Simulation summary

r2SCAN+rVV10 gives AlN in the NaCl (B1) structure containing 4.17% beryllium and 4.17% zirconium on the metal sites (no applied stress, one SQS realization with cell contents Al44Be2Zr2N48) (remark: this method missed its lab check) an energy relative to the wurtzite phase of 304.7 meV per formula unit.
DFT-LDA gives Ga+Gd co-substituted AlN in the zinc blende structure (cation site fractions: Ga 12.5%, Gd 12.5%) (no applied stress, one SQS realization with cell contents Al36Ga6Gd6N48) (remark: not checked against measurements) an energy relative to the wurtzite phase of 39.2 meV per formula unit.
DFT (r2SCAN) gives AlN in the NaCl (B1) structure containing 4.17% zinc and 4.17% tin on the metal sites (no applied stress, one SQS realization with cell contents Al44Zn2Sn2N48) (remark: the same calculation in r2SCAN+rVV10 missed its lab check) an energy relative to the wurtzite phase of 403.2 meV per formula unit.
r2SCAN+rVV10 predicts that zinc blende AlN with In on 4.17% of the cation sites and La on 4.17% of the cation sites (stress-free, one quasi-random Al44In2La2N48 cell) (remark: not checked against measurements) has an energy relative to the wurtzite phase of 41.4 meV per formula unit.
DFT-LDA gives layered hexagonal (held flat) AlN with Be on 4.17% of the cation sites and Ge on 4.17% of the cation sites (stress-free, one quasi-random Al44Be2Ge2N48 cell) (remark: not checked against measurements) an energy relative to the wurtzite phase of 211.3 meV per formula unit.
r2SCAN+rVV10 gives layered hexagonal (held flat) AlN with Mg on 12.5% of the cation sites and Zr on 12.5% of the cation sites, with the dopants confined to every second basal plane (no external stress, supercell composition Al36Mg6Zr6N48) (remark: not checked against measurements) an energy relative to the wurtzite phase of 152.7 meV per formula unit.
DFT (PBEsol) gives Li+Sc co-substituted ZnO in the zinc blende structure (cation site fractions: Li 4.17%, Sc 4.17%) (no applied stress, one SQS realization with cell contents Zn44Li2Sc2O48) (remark: not checked against measurements) an energy relative to the wurtzite phase of 23.5 meV per formula unit.
DFT (PBEsol) gives AlN with dual cation substitution by Ga (16.7%) and Lu (16.7%) in the layered-hexagonal (h-BN-type) phase, layers held planar (no applied stress, one SQS realization with cell contents Al32Ga8Lu8N48) (remark: not checked against measurements) an energy relative to the wurtzite phase of 200.7 meV per formula unit.
DFT (PBEsol) gives Mg+Hf co-substituted AlN in the zinc blende structure (cation site fractions: Mg 25%, Hf 25%) (no applied stress, one SQS realization with cell contents Al24Mg12Hf12N48) (remark: not checked against measurements) an energy relative to the wurtzite phase of -21.6 meV per formula unit.
r2SCAN+rVV10 gives AlN with dual cation substitution by B (16.7%) and Lu (16.7%) in the layered-hexagonal (h-BN-type) phase, layers held planar (no applied stress, one SQS realization with cell contents Al32B8Lu8N48) (remark: not checked against measurements) an energy relative to the wurtzite phase of 222.5 meV per formula unit.
DFT (PBEsol) gives Al0.67Sc0.33N in the NaCl (B1) structure containing 4.17% magnesium and 4.17% hafnium on the metal sites (no applied stress, one SQS realization with cell contents Al28Sc16Hf2Mg2N48) (remark: the same calculation in r2SCAN+rVV10 missed its lab check) an energy relative to the wurtzite phase of -3.4 meV per formula unit.
DFT (r2SCAN) gives zb-ZnO:Y with Y on 8.33% of cation sites and compensating cation vacancies on 4.17% (no applied stress, one SQS realization with cell contents Zn42Y4O48) (remark: not checked against measurements) an energy relative to the wurtzite phase of 10.2 meV per formula unit.
DFT (PBEsol) gives zinc blende AlN with Ga on 16.7% of the cation sites and La on 16.7% of the cation sites (stress-free, one quasi-random Al32Ga8La8N48 cell) (remark: not checked against measurements; sensitive to the k-mesh or electronic state) an energy relative to the wurtzite phase of 27.1 meV per formula unit.
DFT-LDA predicts that layered hexagonal (held flat) ZnO with Na on 4.17% of the cation sites and In on 4.17% of the cation sites (stress-free, one quasi-random Zn44Na2In2O48 cell) (remark: not checked against measurements) has an energy relative to the wurtzite phase of 100.4 meV per formula unit.
HSE06 on r2SCAN+rVV10 geometries predicts that layered hexagonal (held flat) AlN with Ga on 4.17% of the cation sites and Y on 4.17% of the cation sites (stress-free, one quasi-random Al44Ga2Y2N48 cell) (remark: not checked against measurements) has an energy relative to the wurtzite phase of 231.9 meV per formula unit.
DFT (r2SCAN) predicts that In+Lu co-substituted AlN in the zinc blende structure (cation site fractions: In 4.17%, Lu 4.17%) (no applied stress, one SQS realization with cell contents Al44In2Lu2N48) (remark: not checked against measurements) has an energy relative to the wurtzite phase of 50.5 meV per formula unit.